Simulation summary

Crystal  Space group  Case  Functional  Remark  Result  experiment
InSCl  #59  temperature: 300  r²SCAN+rVV10  -  κL along c at room temperature (r2SCAN-BTE) 1.11 W m-1 K-1  -
MgIn2Te4  I-4  -  AMSET without the carriers' screening of phonons (r²SCAN's bands fitted to HSE06's, with spin-orbit coupling)  -  AMSET-calculated hole mobility μh at 600 K 20 cm² V⁻¹ s⁻¹; maximum p-type power factor at 600 K from AMSET 11.9 μW/(cm K²); AMSET-predicted Seebeck coefficient α at nh = 10¹⁹ cm⁻³ and T = 600 K 398 μV K⁻¹; peak p-type ZT at 600 K with an assumed lattice thermal conductivity 0.51; AMSET hole mobility along the second-best axis at 600 K 19 cm² V⁻¹ s⁻¹; 1/τ_POP (holes, pure crystal, 600 K) 117.1 per ps  -
Na5Ca2  R-3m  -  r²SCAN  -  V/N 40.2 Å³ per atom  -
antiperovskite Nd3InN  -  -  r²SCAN  -  formation energy from the elements -1.04 eV atom⁻¹  -
Ag2Ga2TeS3  #5  -  the Bethe-Salpeter equation for an X-ray absorption spectrum (on r²SCAN's bands)  at one of S's 2 sites  BSE absorption cross-section at the first S K-edge peak 0.25 Mb  -
ScSeS  C2/m  -  r²SCAN+rVV10  -  ρ 4.07 g cm⁻³; energy above the convex hull of competing phases 116 meV per atom; cohesive energy per atom 4.99 eV atom⁻¹  -
Sr2Sc2O5  #46  temperature: 300, mass of: Sr, mass: 137.3  Boltzmann equation in r²SCAN, with Sr's mass set to 137.3  -  share of κ_lat due to interband phonon tunnelling at room temperature (r2SCAN, Boltzmann equation, mass substitution on one element) 16.32 %; r2SCAN BTE 4ph share of heat-carrying phonon scattering at room temperature with mass substitution on one element 11.0 %; κ-weighted median phonon MFP at room temperature with mass substitution on one element (Boltzmann transport, r2SCAN meta-GGA) 39.4 nm; κL along a at room temperature (BTE, r2SCAN, one element's mass modified) 2.85 W m-1 K-1; b-axis lattice thermal conductivity at room temperature (BTE, r2SCAN) with the atomic mass of one element changed 3.09 W m-1 K-1; c-axis lattice thermal conductivity at room temperature from the Boltzmann transport equation in r2SCAN with the atomic mass of one element altered 3.41 W m-1 K-1  -
Nb  Im-3m  (310) surface  r²SCAN  -  surface energy γ 2.42 J m⁻²  Nb (Im-3m): mean surface energy 2.1 J/m² (high temperature, printed temperature unit doubtful)
Ag2SnTe2S  #9  -  HSEsol  -  magnetic moment per atom 0.00 μ_B/atom  -
AgCuMgSiTe4  #82  -  r²SCAN's bands fitted to HSE06's (with spin-orbit coupling)  -  band gap used in the calculation (HSE06 with spin-orbit coupling) 1.44 eV  -
Ca6Sn2NF  Fm-3m  -  strained cells' levels (r²SCAN, without spin-orbit coupling)  -  deformation potential constant E1 for electrons 2.4 eV  -
Ti4N3  #166  -  r²SCAN  -  spread of the SC gap Δ(k) over the FS (r2SCAN, incl. any SOC correction) 52 %; defect-free London length λL calculated with r2SCAN, including the spin-orbit correction if any 67 nm; ξ_clean (r²SCAN, incl. spin-orbit coupling correction, if any) 118 nm; λ⟨ω²⟩ (r2SCAN, with any SOC correction) 949 meV²; ω_log (r2SCAN, with any SOC correction) 34.7 meV; clean-limit depairing current density 19.2 MA/cm²  -
Sc2ZrO5  Pnma  -  r²SCAN  without LO-TO splitting  highest optical phonon frequency at Γ 718 cm⁻¹  -
Sc3AsTe2  #12  -  r²SCAN+rVV10  -  ρ 5.45 g cm⁻³; energy above the convex hull of competing phases 41 meV per atom; cohesive energy per atom 4.89 eV atom⁻¹; density of states at the Fermi energy 0.56 per eV per atom  -
BaLaF5  #14  -  r²SCAN  -  bulk modulus 67 GPa  -
Rb2Zn5As4  Cmcm  -  r²SCAN  -  formation energy from the elements -0.44 eV atom⁻¹  -